We ran PBEsol on CsGeBiCl₆ in P312 and found that its bulk modulus B0 is 13 GPa. We ran EAM (force field) on TaW8 in I4/mmm and found that its bulk modulus B0 is 293 GPa. When Tl₃PoF in Pm3̄m is calculated with LDA, the bulk modulus B0 is 43 GPa. We ran PET-OMat-S+D3(BJ) (machine-learned potential) on Cu3VSSe3 in R3m and found that its bulk modulus B0 is 45 GPa. When Fe₂Ni₉As in P4/mmm is calculated with MACE-MPA-0 (machine-learned potential), the bulk modulus B0 is 201 GPa. We ran r2SCAN on Hf₂NbIn in Cmcm and found that its bulk modulus B0 is 122 GPa. We ran PET-OMAD-S (machine-learned potential) on Y₄SiPTe₂ in Imma and found that its bulk modulus B0 is 70 GPa. We ran PET-OMat-S (machine-learned potential) on ZrFe2Sn in Fm-3m and found that its bulk modulus B0 is 149 GPa. When GaMnIr₂ in P4/mmm is calculated with PBEsol, the bulk modulus B0 is 257 GPa. When Ca₄Ni₄Al in C2/m is calculated with MACE-MPA-0 (machine-learned potential), the bulk modulus B0 is 48 GPa. We ran BLYP on CsHgTlCl₆ in P312 and found that its bulk modulus B0 is 11 GPa. When CaPd₃Ge in Imma (using the BaPd₃Ge cell parameters) is calculated with PBEsol, the bulk modulus B0 is 47 GPa. We ran r2SCAN on Ta₆WMo₅ in Immm and found that its bulk modulus B0 is 243 GPa. When BeHg₂ZnTe₄ in R3m is calculated with vdW-DF2, the bulk modulus B0 is 32 GPa. We ran PET-OMAD-S (machine-learned potential) on TaTcIrGa in P4₂/mmc and found that its bulk modulus B0 is 248 GPa. When K₄HClBr₂ in P2/m is calculated with r2SCAN, the bulk modulus B0 is 16 GPa. When Nb2CuAl3 in R-3m is calculated with PBEsol, the bulk modulus B0 is 161 GPa. We ran PET-OMat-S+D3(BJ) (machine-learned potential) on Sb2S2Se in R-3m and found that its bulk modulus B0 is 40 GPa. When MoAgPt in Cmmm is calculated with PET-OMat-S (machine-learned potential), the bulk modulus B0 is 161 GPa. When TiNiSi₂ in P4/mmm is calculated with PBEsol, the bulk modulus B0 is 171 GPa. When TiWN in P4/nmm is calculated with HSE06, the bulk modulus B0 is 288 GPa. We ran PBEsol on RuNiSi in P4/nmm (using the PtNiSi cell parameters) and found that its bulk modulus B0 is 199 GPa. When Ta₃Pt₂ in I4/mmm is calculated with MACE-MPA-0 (machine-learned potential), the bulk modulus B0 is 198 GPa. We ran SOGGA on diyttrium trisulfide in P2₁/m and found that its bulk modulus B0 is 65 GPa.